First-principles data

Within DFT-HSE06, substitutional Pt in diamond (carbon) (charge -2, spin 1, about C3v symmetry, nucleus: C with 3 C at 1.47 to 1.50 Å and 1 Pt at 1.89 Å, 1.89 Å from the atom with the most spin, mean of 3 alike) (remark: the ground state is unsure) is found to have a principal ¹³C hyperfine value (smallest in size) of 0.05 MHz, a principal ¹³C hyperfine value (middle in size) of -1.74 MHz, a principal ¹³C hyperfine value (largest in size) of 39.4 MHz and a core-polarization part of the isotropic ¹³C hyperfine coupling of -17.0 MHz.
Within DFT-r2SCAN, a Zn atom (bonded to 4 O at 1.90 to 2.05 Å) in a-In–Ga–Zn–O with cation ratio In:Ga:Zn = 1:3:6 (defect-free, quenched sample 5) (remark: such values missed their lab check; a learned potential made the glass; the sign means little, as η is near 1) is found to have a quadrupole coupling C_Q of ⁶⁷Zn of 17.8 MHz and a field-gradient asymmetry η of 0.95.
Within DFT-r2SCAN, an O atom (bonded to 2 In, 1 Ga and 1 Zn; 2.52 Å from the defect) at an O vacancy holding one H (charge -1; as H on metal; the missing O was bonded to 1 In, 2 Ga and 1 Zn; nearest metals Zn at 1.9 Å, Ga at 1.9 Å, In at 2.5 Å, Ga at 2.9 Å and Ga at 3.1 Å) in InGaZnO4 in the amorphous phase (remark: such values missed their lab check; a learned potential made the glass; it may ionize in a larger cell; metals trap two of the electrons, and in HSE06 such forms are almost never as stable as charge +1; includes a lasting rearrangement of the glass) is found to have a quadrupole coupling C_Q of ¹⁷O of 5.29 MHz and a field-gradient asymmetry η of 0.34.
An O atom (bonded to 4 In; 3.88 Å from the defect) at interstitial H (charge -1; as a hydroxyl; nearest metals Zn at 2.5 Å, Zn at 2.6 Å, In at 2.7 Å, In at 2.7 Å and In at 2.8 Å) in amorphous ternary oxide containing indium and zinc in a mole ratio of 5 to 1 was studied in LAK on r2SCAN geometries (remark: such values missed their lab check; a learned potential made the glass; it may ionize in a larger cell; metals trap two of the electrons, and in HSE06 such forms are almost never as stable as charge +1), where its quadrupole coupling C_Q of ¹⁷O equals -1.40 MHz.
An O atom (bonded to 2 Hf at 2.04 to 2.21 Å and 1 Zr at 2.06 Å; 5.1 Å from the defect's centre; 2.8 Å into the amorphous Hf0.5Zr0.5O2 from the interface) at an O vacancy (charge -2; 5.6 Å into the amorphous Hf0.5Zr0.5O2 from the interface) in a stack of amorphous SiO2 with an amorphous Hf0.5Zr0.5O2 overlayer was studied in HSE06 ΔSCF (remark: atoms' shifts narrowly missed their lab check; one small model of the interface; includes a wider rearrangement of the stack), where its core-level O 1s binding-energy shift (relative to the same atom without the defect) equals -0.26 eV.
Within ωB97M-V/SMD//B3LYP-D4 with no outer waters, [Mo(H2O)6]^3+ + C3H2O4^2- = [Mo(C3H2O4)(H2O)4]^+ + 2 H2O (aqueous) (ligand, in any protonation state: malonate) (remark: this method missed its lab check; the method's mean absolute error on like measurements is 9.3 log units) is found to have a log10 of the binding constant at 25 °C of 24.0 and a standard Gibbs energy of reaction at 25 °C of -136.9 kJ/mol.
Within ωB97X-D3(BJ), the product complex of the gas-phase ligand exchange ZrF4 + SiH2I2 → ZrF3I + SiH2FI (singlet) is found to have a Zr-F distance (bond that the reaction breaks) of 2.41 Å, a Zr-F Mayer bond order (bond that the reaction breaks) of 0.16, a Si-I distance (bond that the reaction breaks) of 3.65 Å, a Si-I Mayer bond order (bond that the reaction breaks) of 0.05, a Zr-I distance (bond that the reaction forms) of 2.72 Å and a Zr-I Mayer bond order (bond that the reaction forms) of 0.97.
Within r2SCAN+rVV10 with HSE06 band edges, W at an interstitial site in cristobalite-like germanium diselenide (No. 122) (in the growth that favours it most, with chemical potentials relative to the elements of -1 eV for W) (remark: a lower state may be missing; not checked against measurements) is found to have a formation energy with Fermi level at valence band top (charge +2) of 1.75 eV, a formation energy with Fermi level at valence band top (charge +1) of 2.70 eV, a formation energy with Fermi level at valence band top (charge 0) of 3.94 eV, a formation energy with Fermi level at valence band top (charge -1) of 5.63 eV, a formation energy with Fermi level at valence band top (charge -2) of 7.32 eV and a formation energy with Fermi level at valence band top (charge -3) of 9.27 eV.
Interstitial B next to a vacancy of Nb in NbSi2 (P6222) (in a hole beside the vacant site) was studied in DFT-r2SCAN, where its relaxation volume (243-site supercell) equals 1.9 Å³, its distance from the defect atom to the nearest Si atom equals 1.99 Å, its distance from the B defect atom to the center of the vacant site equals 2.68 Å and its Bader charge of the B defect atom equals -2.36 e.
Within rev-vdW-DF2 + harmonic transition-state theory, migration of the F atom deeper into Mo at its (111) surface (the most weakly bound atom of an adsorbed layer of 9.7 F atoms/nm² (5 per cell), with the others left on the surface, from its most stable site up to 2.15 Å deep to that 2.15 to 4.3 Å deep) (remark: not checked against measurements; metastable, as a structure with another adatom moved lies lower) is found to have a log10 of the rate constant in s⁻¹ (200 °C) of 8.4, a log10 of the rate constant in s⁻¹ (300 °C) of 9.2 and a log10 of the rate constant in s⁻¹ (400 °C) of 9.7.
rock-salt MgO with 1 Nb and 3 Li on Mg sites in a 16-formula-unit supercell (lowest arrangement found, stress-free, space group Fmm2, pseudocubic axes a ≤ b ≤ c) was studied in PBEsol on r2SCAN+rVV10 geometries (remark: this method missed its lab check), where its optical permittivity along a equals 3.49, its optical permittivity along b equals 3.48 and its optical permittivity along c equals 3.48.
Within r2SCAN with HSE06 band edges, Ta at an interstitial site in orthorhombic ordered Mg0.5Zn0.5O (No. 26) (an ordered alloy, in the growth that favours it most, with chemical potentials relative to the elements of -3.13 eV for Ta) (remark: a lower state may be missing; an unsure finite-size correction; the host itself is unstable; the chemical potentials are unsure; not checked against measurements) is found to have a formation energy with Fermi level at valence band top (charge +5) of -5.73 eV.